First-principles data

Formula	Space group	Case	Method	Remark	Result
clean cubic TaN(100) in a distorted geometry	-	F atom (bonded to Ta of the surface; one of 4 alike) of reacted SF4 (split into S (on Ta) and 4 × F (on Ta)), coverage 0.65 × 10¹⁴ cm⁻²	r2SCAN ΔSCF on r2SCAN+rVV10 geometries	its lab check passed, but had no case like this; the thin slab distorts; the surface is metastable, as it has a lower form; the slab is probably too thin, so it may be 0.4 eV off; other products may be lower	F 1s core-level binding energy (CLBE, Fermi-level reference, aligned to one measured peak) 684.18 eV
β-phase Si3N4 (0001) surface with areal densities of 6.0 NH2/nm² and 6.0 NH/nm²	-	band of the antisymmetric C-H stretch of CH2 bonded to two C (one mode per cell) at the reacting site after the step N-H* + Ru(EtCp)(dmpd) → N-Ru(EtCp)* + Hdmpd (dmpd = 2,4-dimethylpentadienyl), cell area 1.5 nm²	rev-vdW-DF2	not checked against measurements; the product may have lower forms	surface-normal component of the infrared intensity per cell 3.0 km/mol
As substituting for W in free-standing monolayer 2H-WS2	-	-	rev-vdW-DF2	not checked against measurements	formation energy when neutral (from solid As and bcc W) 5.38 eV
C2H5 on Br-precovered Mo(110) (5.3 Br/nm²)	-	surface cell area 1.12 nm²	RPBE//rev-vdW-DF2	the same calculation in rev-vdW-DF2 missed its lab check on clean surfaces; the layer rearranges into a higher form than its reference, and a lower one may exist	ΔEf [CH4(g)/H2(g) reference] 2.19 eV; ΔΔE_ads vs. clean surface (positive = weaker binding) 0.87 eV
dissociation of adsorbed (CH3)2NNH2 into adsorbed CH3N(CH2)NH2 and H on F-precovered Rh(111) (9.9 F atoms per nm²)	-	surface cell area 1.01 nm²	harmonic transition-state theory on optB88-vdW//rev-vdW-DF2	the same calculation in rev-vdW-DF2 missed its lab check on clean surfaces' barriers; may be too fast, as any rise to the separated fragments isn't counted	log₁₀ of the forward rate constant kf (s⁻¹) at 200 °C 9.0; log₁₀ of the forward rate constant kf (s⁻¹) at 300 °C 9.6; log₁₀ of the forward rate constant kf (s⁻¹) at 400 °C 10.0
4H-SiC	-	nearest-neighbor Sc_Si–H_i pair, 4H polytype, charge 0, on the Si site with 4 C at 1.88 to 1.89 Å, atom: C with 1 H at 1.08 Å, 3 Si at 1.90 to 1.91 Å and 1 Sc at 2.16 Å, 1.1 Å from the defect	PBEsol ΔSCF on r2SCAN geometries	such values missed their lab check; it made C-H's shift too negative	C 1s BE shift referenced to the same crystallographic site in the pristine host 0.52 eV; C 1s binding energy minus its site-averaged value in the defect-free lattice 0.49 eV
monoclinic HfO2	P2_1/c, No. 14	nearest-neighbor N_O–Cu_i pair, charge +1, spin 1/2, on the O site with 3 Hf at a mean 2.08 Å, about C1 symmetry, nucleus: Hf with 6 O at 2.03 to 2.31 Å and 1 N at 2.09 Å, 3.19 Å from the atom with the most spin	PBEsol on HSE06 geometries	hardly checked against measurements for such a metal; the isotropic part lacks core polarization	¹⁷⁷Hf Fermi contact hyperfine interaction -5.46 MHz; dipolar ¹⁷⁷Hf hyperfine coupling constant T (A∥ = a_iso + 2T) 0.34 MHz
AlHF* → AlH* + F* on the Al-terminated D0₂₃ ZrAl3(110) surface	-	-	optB88-vdW//rev-vdW-DF2	the same calculation in rev-vdW-DF2 missed its lab check	activation energy from the adsorbed reactant 0.45 eV
reaction Ru(cymene)(tmm)* → Ru(cyclo[C(CH(CH3)2)CHCHC(CH2)CHCH])(tmm)* + H* on Ru(0001) precovered with 5.0 O per nm²	-	1.59 nm² cell, cymene: p-cymene, tmm: trimethylenemethane	optB88-vdW//rev-vdW-DF2	the same calculation in rev-vdW-DF2 missed its lab check on clean surfaces' barriers; any barrier to entering the layer is left out	transition-state energy referenced to the vapor-phase reactant -0.92 eV
amorphous mixed oxide of indium, gallium and zinc in the atomic proportions 1:3:6	-	O atom (bonded to 1 Ga and 3 Zn; 3.18 Å from the defect) at an O vacancy (charge +2; the missing O was bonded to 1 Ga and 3 Zn; nearest metals Zn at 2.3 Å, Zn at 2.5 Å, Zn at 2.6 Å, Ga at 2.8 Å and Zn at 3.2 Å)	LAK on r2SCAN geometries	such values missed their lab check; a learned potential made the glass; includes a lasting rearrangement of the glass	¹⁷O quadrupole coupling C_Q (eQV_zz/h) -3.23 MHz
amorphous SiO2 surface model (OH coverage = 4.1 nm⁻²)	-	band of the antisymmetric C-H stretch of CH3 bonded to Si (4 modes per cell) at the reacting site after the step O-H* + SiMe3(NEt2) → O-SiMe2(NEt2)* + CH4, cell area 1.5 nm²	DFT (PBEsol)	not checked against measurements; one small patch, and a learned potential made the glass; the product may have lower forms	surface-normal component of the infrared intensity per cell 4.1 km/mol
threefold-coordinated Ge atom with one dangling bond and three Ge neighbours, near the interface between Al2O3 and Ge(001)	-	0.6 Å into the Ge from interface 2, the lower (001) face of Ge against Al2O3, total charge 0, reaction: among the atoms of Ge• + HCl, a step that breaks O-Al, Al-Cl, O-H and Al-Cl and forms Ge-Cl, Ge-H and Al-O	r2SCAN+rVV10	one path at one site in one model; not checked against measurements	reaction energy, ΔE 2.04 eV